DFT results

1. amorphous Te₀.₆₉Ge₀.₂₂Si₀.₀₉: HSE06 (remark: a learned potential made the glass) theoretical E_gap (excl. tail states) 1.37 eV
2. amorphous lanthanum aluminum oxynitride (Al/(La+Al) = 0.39, N/(N+O) = 0.15): r2SCAN (remark: a learned potential made the glass) static dielectric constant 21.9
3. amorphous Ni58Fe25Al9Zr8: r2SCAN (remark: a learned potential made the glass) density ρ 7.868 g cm⁻³, average coordination number 12.3, average bond length 2.579 Å, energy of formation from the elements -0.135 eV per atom
4. amorphous Hf₀.₈₂Al₀.₁₂Ba₀.₀₆O₁.₈₈: r2SCAN+rVV10 (remark: a learned potential made the glass) density ρ 8.585 g cm⁻³, E 137 GPa, avg. CN of cations 6.30, average bond length 2.139 Å, energy of formation from the elements -3.66 eV per atom
5. amorphous Nb35Al33Zr19Si13 oxide: r2SCAN+rVV10 (remark: a learned potential made the glass) density ρ 4.028 g cm⁻³, E 103 GPa, avg. CN of cations 5.19, average bond length 1.926 Å, energy of formation from the elements -3.11 eV per atom
6. amorphous Ta₀.₄Nb₀.₃Ti₀.₂₃Zr₀.₀₇O₂.₃₅: r2SCAN+rVV10 (remark: a learned potential made the glass) density ρ 5.746 g cm⁻³, E 94.8 GPa, avg. CN of cations 5.75, average bond length 1.971 Å, energy of formation from the elements -3.06 eV per atom
7. amorphous Si83Al17 oxynitride with 53% N: r2SCAN with HSE06's shift (remark: a learned potential made the glass) theoretical Tauc-plot optical bandgap 5.01 eV, index of refraction (n) for 633 nm light 1.819
8. amorphous silicon lanthanum titanium oxynitride (La/(Si+La+Ti) = 0.25, Ti/(Si+La+Ti) = 0.06, N/(N+O) = 0.4): r2SCAN (remark: a learned potential made the glass) theoretical electronic band gap taking tail states into account 2.43 eV
9. amorphous Si₀.₄₁B₀.₃₆Zr₀.₂₃O₁.₈₂: r2SCAN (remark: a learned potential made the glass) static dielectric constant 6.36
10. a-Al–Si–P–O (18.2 at.% Al, 13.2 at.% Si, 4.3 at.% P and 64.3 at.% O): r2SCAN (remark: a learned potential made the glass) static dielectric constant 5.83
11. amorphous zirconium aluminum hafnium oxynitride (Al/(Zr+Al+Hf) = 0.32, Hf/(Zr+Al+Hf) = 0.21, N/(N+O) = 0.17): r2SCAN+rVV10 (remark: a learned potential made the glass) density ρ 5.921 g cm⁻³, E 146 GPa, avg. CN of cations 5.71, average bond length 2.059 Å, energy of formation from the elements -3.16 eV per atom
12. amorphous Hf70Al23Ta7 oxide: r2SCAN (remark: a learned potential made the glass) static dielectric constant 16.1